DFT results

With GGA-PBEsol, we obtain for AgBaO2 (P4/mmm, tetragonal) (wavelength: 633, thickness: 10) a variation of reflectance R with polarisation at 633 nm of 28 points, an average 400–700 nm optical absorption per particle volume for a small spherical nanoparticle in water of 23.0 μm² per μm³, an average 700–1350 nm optical absorption per particle volume for a small spherical nanoparticle in water of 16.1 μm² per μm³ and an avg. imaginary dielectric constant from band-to-band transitions (800–2500 nm) of 0.7.
Calculations on Li2Cs2As (I4/mmm, tetragonal) with r²SCAN yield a variation of reflectance R with polarisation at 633 nm of 4 points.
With r²SCAN+rVV10, we obtain for Y3S4 (C2/m, monoclinic) a variation of reflectance R with polarisation at 633 nm of 8 points, an avg. imaginary dielectric constant from band-to-band transitions (800–2500 nm) of 6.0, an average 700–1350 nm optical absorption per particle volume for a small spherical nanoparticle in water of 26.8 μm² per μm³ and an average 400–700 nm optical absorption per particle volume for a small spherical nanoparticle in water of 3.4 μm² per μm³.
Calculations on Sr2Ta5O9 (P4/mmm) with r²SCAN yield a variation of reflectance R with polarisation at 633 nm of 27 points, an avg. imaginary dielectric constant from band-to-band transitions (800–2500 nm) of 7.0, an average 700–1350 nm optical absorption per particle volume for a small spherical nanoparticle in water of 10.27 μm² per μm³ and an average 400–700 nm optical absorption per particle volume for a small spherical nanoparticle in water of 20.6 μm² per μm³.
Calculations on CdHg4Cs6 (P63mc, hexagonal) with r²SCAN+rVV10 yield a variation of reflectance R with polarisation at 633 nm of 1 points.
With r²SCAN, we obtain for Sc6Ga2N (Fm-3m) a variation of reflectance R with polarisation at 633 nm of 0 points, an avg. imaginary dielectric constant from band-to-band transitions (800–2500 nm) of 24.5, an average 700–1350 nm optical absorption per particle volume for a small spherical nanoparticle in water of 5.1 μm² per μm³ and an average 400–700 nm optical absorption per particle volume for a small spherical nanoparticle in water of 18.2 μm² per μm³.
Calculations on Ta4Ba3O12 (Im-3m, cubic) (wavelength: 633, thickness: 10) with GGA-PBEsol yield a variation of reflectance R with polarisation at 633 nm of 0 points and an a* − b* of 17.5.
Calculations on TiScN2 (R-3m, rhombohedral) with r²SCAN yield a variation of reflectance R with polarisation at 633 nm of 7 points and an a* − b* of 3.8.
With GGA-PBEsol, we obtain for Cu2LiGe (Fm-3m, cubic) (wavelength: 633, thickness: 10) a variation of reflectance R with polarisation at 633 nm of 0 points and an a* − b* of 19.2.
With r²SCAN, we obtain for CaTi2O4 (Cmcm) a variation of reflectance R with polarisation at 633 nm of 25 points, an avg. imaginary dielectric constant from band-to-band transitions (800–2500 nm) of 8.2, an average 700–1350 nm optical absorption per particle volume for a small spherical nanoparticle in water of 16.2 μm² per μm³ and an average 400–700 nm optical absorption per particle volume for a small spherical nanoparticle in water of 24.7 μm² per μm³.
With r²SCAN, we obtain for Nd2Pr3Te6 (C2/m, monoclinic) a variation of reflectance R with polarisation at 633 nm of 0 points.
Calculations on AlFeCo2 (Fm-3m, cubic) with r²SCAN yield a variation of reflectance R with polarisation at 633 nm of 0 points, an avg. imaginary dielectric constant from band-to-band transitions (800–2500 nm) of 3.7, an average 700–1350 nm optical absorption per particle volume for a small spherical nanoparticle in water of 6.7 μm² per μm³ and an average 400–700 nm optical absorption per particle volume for a small spherical nanoparticle in water of 11.6 μm² per μm³.